Computed values

Calculations on CsCdP in P63/mmc with r2SCAN+rVV10 yield a magnetic moment per atom of 0.00 μ_B/atom.

With r²SCAN, we obtain for BaSr₂In₆O₁₂ in P-6, #174 a magnetic moment per atom of 0.00 μ_B/atom.

With r²SCAN, we obtain for Ca₂SnGe₂ in P4/mbm, #127 a magnetic moment per atom of 0.00 μ_B/atom.

Calculations on La3Si2 in P4/mbm with r2SCAN+rVV10 (remark: the magnetic order is undecided) yield a magnetic moment per atom of 0.15 μ_B/atom.

Calculations on ScZr3Sb2 in P4mm with r²SCAN yield a magnetic moment per atom of 0.00 μ_B/atom.

With r2SCAN+U, we obtain for Zn₁₅V₁₆SbO₄₈ in P1, #1 a magnetic moment per atom of 0.24 μ_B/atom.

With r²SCAN, we obtain for Sc2PtSi in P21/m a magnetic moment per atom of 0.00 μ_B/atom.

With HSE06, we obtain for ordered Mg₀.₈₇₅Zn₀.₁₂₅VO₂ in P-1, #2 a magnetic moment per atom of 0.00 μ_B/atom.

Calculations on Ti₆VIr₅ in Cmmm, #65 with r²SCAN yield a magnetic moment per atom of 0.00 μ_B/atom.

Calculations on YbNiAl₂ in Cmcm, #63 with r²SCAN (remark: the magnetic order is undecided) yield a magnetic moment per atom of 0.00 μ_B/atom.

With r²SCAN, we obtain for Rb24Pb7RuF48 in P-1 (remark: the magnetic order is undecided) a magnetic moment per atom of 0.00 μ_B/atom.

With LDA, we obtain for YAuPb in F-43m, #216 a magnetic moment per atom of 0.00 μ_B/atom.